Calculated properties

ScAu₃ (Pmmn)
functional: rSCAN
N(E) within ~0.2 eV of EF: 0.384 states/eV per atom

Co2AlSi (Fm-3m)
functional: DFT-LDA
N(E) within ~0.2 eV of EF: 0.605 states/eV per atom
mean Fermi speed: 3.424 10⁵ m/s
spin polarization around the Fermi energy: 0.96 %
maximum local spin moment: 0.452 Bohr magnetons

Hf4O, (010) film, about 14 Å thick
functional: DFT (PBEsol)
N(E) within ~0.2 eV of EF: 0.834 states/eV per atom

RuH (Fm-3m)
functional: OFR2
N(E) within ~0.2 eV of EF: 0.577 states/eV per atom
mean Fermi speed: 5.971 10⁵ m/s

Mg₈Bi (I4/mmm)
functional: DFT (PBEsol)
N(E) within ~0.2 eV of EF: 0.407 states/eV per atom

AgCu₉ (101) (P4/m), film thickness 12.2 Å
functional: r2SCAN+D3(BJ)
remark: doubtful
N(E) within ~0.2 eV of EF: 0.284 states/eV per atom

Sc₃Te₂S₂ (C2/m)
functional: HSE06 hybrid DFT
N(E) within ~0.2 eV of EF: 0.249 states/eV per atom

YMn₂GeSi (100) (I4mm), film thickness 7.7 Å
functional: HSE06 hybrid DFT
N(E) within ~0.2 eV of EF: 0.375 states/eV per atom
spin polarization around the Fermi energy: 16.42 %
maximum local spin moment: 3.838 Bohr magnetons